compound	case	theory	remark	result
underdense amorphous InGaZnO<sub>4</sub> of density 4.75 g/cm³	O atom (bonded to 1 In and 2 Ga; 3.51 Å from the defect) at interstitial H (charge -1; as a hydroxyl; nearest metals Ga at 2.4 Å, Zn at 2.5 Å, In at 2.5 Å, Zn at 3.0 Å and In at 3.0 Å)	r2SCAN	not checked against measurements; a learned potential made the glass; it may ionize in a larger cell; metals trap two of the electrons, and in HSE06 such forms are almost never as stable as charge +1; without the cell's charged background, about 0.2 eV higher per unit of positive charge; with the core hole its sign may differ	initial-state O 1s binding-energy shift (relative to its element's mean in the defect-free film) 0.27 eV; initial-state O 1s binding-energy shift (relative to the same atom without the defect) 0.00 eV
amorphous SiO<sub>2</sub> surface with a coverage of 4.1 OH/nm²	etch step (*O)2SiF2 + COF2(g) → (*O)SiF3 + *OCOF (COF2 breaking the Si-O back bond; once the site has reacted with 1 HF), central Si with r(Si–F) = 1.57, 1.58 Å and r(Si–O) = 1.59, 1.61 Å before reaction, scissile bond 1.61 Å, A<sub>cell</sub> = 1.45 nm²	HSE06-D3(BJ)//r2SCAN+rVV10	one patch of a glass that a learned potential made; one site of one small amorphous model; the surface is metastable, as it has a lower form	computed gap of the thin slab with its surface states (before the step) 7.41 eV; highest occupied level of the slab (before the step, relative to vacuum) -8.98 eV; lowest unoccupied level of the slab (before the step, relative to vacuum) -1.57 eV; computed gap of the thin slab with its surface states (at the transition state) 7.23 eV; computed gap of the thin slab with its surface states (with the products adsorbed) 7.32 eV